We ran HSE06 ΔSCF on r2SCAN geometries on a vanadium substitutional on Si in sinoite (Si2N2O) (charge +1, atom: Si with 1 O at 1.61 Å and 3 N at 1.71 to 1.76 Å, 3.0 Å from the defect) (remark: such values missed their lab check; the frozen core may make Si's shifts 10 to 20% too large) and found that its core-level Si 2p binding-energy shift (relative to the perfect crystal) is 0.82 eV.
We ran PBEsol ΔSCF on HSE06 geometries on a Si atom (bonded to 2 Si at 2.37 to 2.49 Å and 1 Ge at 2.44 Å; 1.9 Å from the defect's centre; 3.6 Å into the Si0.5Ge0.5 from the interface) at a Si vacancy (charge -2; 4.9 Å into the Si0.5Ge0.5 from the interface) in a stack of coherent Si0.5Ge0.5/Si(001) heterostructure with Si0.5Ge0.5 strained to the substrate (remark: atoms' shifts narrowly missed their lab check; one small model of the interface; the frozen core made Si's shifts 12% too large in test molecules) and found that its core-level Si 2p binding-energy shift (relative to the same atom without the defect) is -0.28 eV, its initial-state part of the Si 2p shift (relative to the same atom without the defect) is 0.11 eV and its final-state (screening) part of the Si 2p shift (relative to the same atom without the defect) is -0.39 eV.
We ran HSE06 ΔSCF on r2SCAN geometries on Ir_i in beta-Si3N4 (charge -3, atom: Si with 4 N at 1.80 to 1.83 Å and 1 Ir at 2.33 Å, 2.3 Å from the defect) (remark: such values missed their lab check; the frozen core may make Si's shifts 10 to 20% too large) and found that its core-level Si 2p binding-energy shift (relative to the perfect crystal) is -2.56 eV.
When a Si atom (bonded to 3 O at 1.62 to 1.64 Å and 1 Si at 2.45 Å; 1.3 Å from the defect's centre; 6.1 Å into the amorphous SiO2 from the other interface) at an O vacancy (charge 0; 5.6 Å into the amorphous SiO2 from the interface) in a stack of SiO2/Si(111) interface is calculated with HSE06 ΔSCF (remark: atoms' shifts narrowly missed their lab check; one small model of the interface; the frozen core made Si's shifts 12% too large in test molecules), the core-level Si 2p binding-energy shift (relative to the same atom without the defect) is -0.73 eV.
When a Si atom (bonded to 1 P at 2.29 Å and 3 Si at 2.36 to 2.44 Å; bonded to the added P; 1.7 Å into the Si from the interface) at a Si dangling bond (backed by three Si) with P in place of the Si (charge 0; 0.7 Å into the Si from the interface) in a stack of Al2O3/Si(001) interface is calculated with PBEsol ΔSCF on HSE06 geometries (remark: atoms' shifts narrowly missed their lab check; one small model of the interface; the frozen core made Si's shifts 12% too large in test molecules), the core-level Si 2p binding-energy shift (relative to the same atom without the defect) is 0.47 eV, the initial-state part of the Si 2p shift (relative to the same atom without the defect) is 0.50 eV and the final-state (screening) part of the Si 2p shift (relative to the same atom without the defect) is -0.03 eV.
We ran HSE06 ΔSCF on a Si atom (bonded to 2 O at 1.74 to 1.96 Å, 2 C at 1.93 to 1.99 Å and 1 Si at 2.38 Å; 1.7 Å from the defect's centre; 0.5 Å into the 4H-SiC from the interface) at a C vacancy (charge 0; 0.8 Å into the 4H-SiC from the interface) in a stack of SiO2 on 4H-SiC(11-20) (remark: atoms' shifts narrowly missed their lab check; one small model of the interface; atoms move off their sites; the frozen core made Si's shifts 12% too large in test molecules) and found that its core-level Si 2p binding-energy shift (relative to the mean line inside the 4H-SiC without the defect) is 0.70 eV.
When a Si atom (bonded to 1 O at 1.68 Å and 3 Si at 2.32 to 2.36 Å; bonded to the added O; 1.0 Å into the Si from the interface) at a Si dangling bond (backed by three Si, a centre of the Pb family) with added OH (charge 0; 0.7 Å into the Si from the interface) in a stack of Si4O5N2/Si(001) interface is calculated with HSE06 ΔSCF (remark: atoms' shifts narrowly missed their lab check; one small model of the interface; the frozen core made Si's shifts 12% too large in test molecules), the core-level Si 2p binding-energy shift (relative to the same atom without the defect) is 0.67 eV.
When a Si atom (bonded to 3 O at 1.62 to 1.68 Å and 1 Si at 2.60 Å; 1.4 Å from the defect's centre; 3.2 Å into the amorphous SiO2 from the interface) at an O vacancy (charge 0; 3.4 Å into the amorphous SiO2 from the interface) in a stack of monoclinic HfO2(001) film on an amorphous SiO2 substrate is calculated with r2SCAN ΔSCF on HSE06 geometries (remark: atoms' shifts narrowly missed their lab check; one small model of the interface; the frozen core made Si's shifts 12% too large in test molecules), the core-level Si 2p binding-energy shift (relative to the same atom without the defect) is -0.71 eV.
When a Si atom (bonded to 4 O at 1.60 to 1.67 Å; 2.7 Å from the defect's centre; 2.4 Å into the amorphous SiO2 from the Si0.75Ge0.25/SiO2 interface at the channel's lower face) at interstitial H (charge +1; 2.8 Å into the amorphous SiO2 from the SiO2/HfO2 interface nearest the channel's lower face) in a stack of HfO2/SiO2 gate stack on Si0.75Ge0.25(001) biaxially strained to Si is calculated with HSE06 ΔSCF (remark: atoms' shifts narrowly missed their lab check; one small model of the interface; the alloy is an ordered stand-in; the frozen core made Si's shifts 12% too large in test molecules; includes this model's interface dipole), the core-level Si 2p binding-energy shift (relative to the mean line inside the Si0.75Ge0.25 without the defect) is 4.97 eV.
We ran r2SCAN ΔSCF on HSE06 geometries on a Si atom (bonded to 4 O at 1.58 to 1.68 Å; 3.3 Å from the defect's centre; 0.3 Å into the amorphous SiO2 from the interface) at an O vacancy (charge +2; 3.2 Å into the amorphous SiO2 from the interface) in a stack of amorphous SiO2 on amorphous InGaZnO4 (remark: atoms' shifts narrowly missed their lab check; one small model of the interface; includes a wider rearrangement of the stack; atoms move off their sites; the frozen core made Si's shifts 12% too large in test molecules) and found that its core-level Si 2p binding-energy shift (relative to the mean line inside the amorphous SiO2 without the defect) is 0.00 eV.
When Si on C's site next to interstitial O in 4H-SiC in P63mc (4H polytype, charge -2, on the C site with 4 Si at 1.88 to 1.90 Å, atom: Si with 4 Si at 2.13 to 2.16 Å and 1 O at 2.21 Å, part of the defect) is calculated with PBEsol ΔSCF on r2SCAN geometries (remark: such values missed their lab check; the frozen core may make Si's shifts 10 to 20% too large), the core-level Si 2p binding-energy shift (relative to the mean over Si's sites in the perfect crystal) is -3.68 eV.
When the (Pt_Si–Sn_Si) defect complex in Si-I (charge 0, atom: Si with 3 Si at 2.32 to 2.36 Å and 1 Pt at 2.33 Å, 2.3 Å from the defect) is calculated with PBEsol ΔSCF on r2SCAN geometries (remark: such values missed their lab check; the ground state's spin is unsure; one k-point can split like atoms by about 0.3 eV; the frozen core may make Si's shifts 10 to 20% too large), the core-level Si 2p binding-energy shift (relative to the perfect crystal) is -0.58 eV.
When a Si atom (bonded to 1 F at 1.59 Å, 2 O at 1.60 to 1.62 Å and 1 Si at 2.32 Å; bonded to the added F; 1.3 Å into the amorphous SiO2 from the interface) at a Si dangling bond (backed by two O and one Si) with added F (charge 0; 1.7 Å into the amorphous SiO2 from the interface) in a stack of SiO2/Si0.75Ge0.25(110) stack with the Si0.75Ge0.25 coherently strained to silicon is calculated with r2SCAN ΔSCF on HSE06 geometries (remark: atoms' shifts narrowly missed their lab check; one small model of the interface; the frozen core made Si's shifts 12% too large in test molecules), the core-level Si 2p binding-energy shift (relative to the same atom without the defect) is 0.84 eV.
We ran HSE06 ΔSCF on r2SCAN geometries on the (Mg_Al–Si_Al) defect complex in wurtzite AlN (charge 0, atom: Si with 4 N at 1.73 to 1.79 Å, part of the defect) (remark: such values missed their lab check; the frozen core may make Si's shifts 10 to 20% too large) and found that its core-level Si 2p binding-energy shift (relative to Si on Al's site at charge +1) is -0.64 eV.
We ran PBEsol ΔSCF on HSE06 geometries on a Si atom (bonded to 3 O at 1.64 to 1.66 Å and 1 Si at 2.51 Å; 1.3 Å from the defect's centre; 3.7 Å into the amorphous SiO2 from the interface) at an O vacancy (charge 0; 4.5 Å into the amorphous SiO2 from the interface) in a stack of SiO2/Si0.5Ge0.5(001) stack with the Si0.5Ge0.5 coherently strained to silicon (remark: atoms' shifts narrowly missed their lab check; one small model of the interface; the alloy is an ordered stand-in; a final state kept from drawing electrons into an empty level; the frozen core made Si's shifts 12% too large in test molecules; includes this model's interface dipole) and found that its core-level Si 2p binding-energy shift (relative to the mean line inside the Si0.5Ge0.5 without the defect) is 3.68 eV, its initial-state part of the Si 2p shift (relative to the mean line inside the Si0.5Ge0.5 without the defect) is 1.84 eV and its final-state (screening) part of the Si 2p shift (relative to the mean line inside the Si0.5Ge0.5 without the defect) is 1.84 eV.
When a Si atom (bonded to 4 N at 1.73 to 1.80 Å; 1.8 Å from the defect's centre; 1.2 Å into the amorphous Si3N4 from the interface at the N face (000-1) of Al0.25Ga0.75N) at an N dangling bond (backed by two Ga and one Al) (charge +1; 0.6 Å into the Al0.25Ga0.75N from the interface at the N face (000-1) of Al0.25Ga0.75N) in a stack of Si3N4/Al0.25Ga0.75N stack with interfaces on the polar Al0.25Ga0.75N faces is calculated with r2SCAN ΔSCF on HSE06 geometries (remark: atoms' shifts narrowly missed their lab check; one small model of the interface; the defect has rebonded away from its first site; the frozen core made Si's shifts 12% too large in test molecules), the core-level Si 2p binding-energy shift (relative to the same atom without the defect) is 0.70 eV.